Simulation summary

compound	symmetry	case	experimental value	theory	remark	result
Nb3Se2	I4/mmm	under biaxial strain of +1% in the (001) plane	-	SOGGA	-	electronic density of states near the Fermi level (within about 0.2 eV) 0.460 states/eV per atom
In2NP	P4/nmm	2 GPa	-	DFT (r2SCAN)	-	electronic density of states near the Fermi level (within about 0.2 eV) 0.135 states/eV per atom
CoPd	Pmma	at 20 GPa	CoPd (phase not stated) at ambient pressure: ordered moment = 2 μB (for Co, neutron diffraction)	DFT (r2SCAN)	-	electronic density of states near the Fermi level (within about 0.2 eV) 0.750 states/eV per atom; mean magnitude of the group velocity on the Fermi surface 3.613 10⁵ m/s; spin polarisation near the Fermi level -68.78 %; maximum local spin moment 2.133 μ_B
PtSi	C2/m	-	-	DFT (r2SCAN)	-	electronic density of states near the Fermi level (within about 0.2 eV) 0.273 states/eV per atom; Voigt–Reuss–Hill shear modulus 37.00 GPa; VRH Young's modulus 103.5 GPa; νH 0.398; vL (polycrystal) 4.312 km s⁻¹; polycrystalline shear wave velocity 1.774 km s⁻¹
La2N	P63mc	-	-	DFT (PBEsol)	-	electronic density of states near the Fermi level (within about 0.2 eV) 0.897 states/eV per atom
TiHfN	P4/nmm	-	-	BEEF-vdW	-	electronic density of states near the Fermi level (within about 0.2 eV) 0.553 states/eV per atom; Voigt–Reuss–Hill shear modulus 110.4 GPa; VRH Young's modulus 276.9 GPa; C11 327.9 GPa; C12 146.9 GPa; C13 122.3 GPa
Zr2TaNbGe2	Immm	-	-	DFT (LDA)	doubtful: the average over energy may be far from the value at the Fermi level itself, and can even change the other way	electronic density of states near the Fermi level (within about 0.2 eV) 0.487 states/eV per atom
ordered Hf0.5Zr0.5Fe2	F-43m	in the unit cell of HfFe4Pd	-	optB88-vdW	-	electronic density of states near the Fermi level (within about 0.2 eV) 0.844 states/eV per atom; spin polarisation near the Fermi level -16.59 %; maximum local spin moment 1.665 μ_B
Ge3Si4C3	R3m	under uniaxial strain of +4.5% in the [11-20] direction	-	TPSS	-	electronic density of states near the Fermi level (within about 0.2 eV) 0.119 states/eV per atom
PbInPt	P4/nmm	-	-	DFT (r2SCAN)	-	electronic density of states near the Fermi level (within about 0.2 eV) 0.346 states/eV per atom
BiZrSc	I4/mmm	-	-	optPBE-vdW	-	electronic density of states near the Fermi level (within about 0.2 eV) 1.129 states/eV per atom
SnAl2Rh2	P-3m1	in the unit cell of Rh2In2Sn	-	DFT (PBEsol)	-	electronic density of states near the Fermi level (within about 0.2 eV) 0.482 states/eV per atom
Ta2Fe3Ni	R-3m	spins parallel	-	SOGGA	-	electronic density of states near the Fermi level (within about 0.2 eV) 0.922 states/eV per atom; spin polarisation near the Fermi level 13.88 %; maximum local spin moment 1.185 μ_B
Ti2PtSe2Te4	P-6m2	in the unit cell of PtMo2Se2Te4	-	rev-vdW-DF2	-	electronic density of states near the Fermi level (within about 0.2 eV) 0.827 states/eV per atom
Pt5Rh2	C2/m	-	-	DFT (r2SCAN)	-	electronic density of states near the Fermi level (within about 0.2 eV) 1.787 states/eV per atom
VSTe	I212121	-	-	DFT (LDA)	-	electronic density of states near the Fermi level (within about 0.2 eV) 0.662 states/eV per atom; spin polarisation near the Fermi level 77.52 %; maximum local spin moment 1.077 μ_B